Calculated properties

ZrSSe, nanosheet, 2L, parallel, top-layer S over bottom-layer Zr
functional: PET-OMAD-S+D3(BJ) (machine-learned potential)
interlayer binding energy E$_b$ of the two sheets: 0.607 J m⁻²

MoSeTe, nanosheet, 180°-twisted bilayer, Te-on-Mo stacking
functional: MACE-MPA-0+D3(BJ) (machine-learned potential)
interlayer binding energy E$_b$ of the two sheets: 0.535 J m⁻²

MoS2, sheet, two layers, turned 180°, S over S
functional: SevenNet-0+D3(BJ) (machine-learned potential)
interlayer binding energy E$_b$ of the two sheets: 0.412 J m⁻²

CaCl2, sheet, two layers, parallel, Cl over Cl
functional: optB88-vdW
interlayer binding energy E$_b$ of the two sheets: 0.151 J m⁻²